Simulation summary

We ran DFT (LDA) on rhombohedral cesium hexafluoroosmate(V) [R3̄m] and found that its volume is 16 Å³ per atom.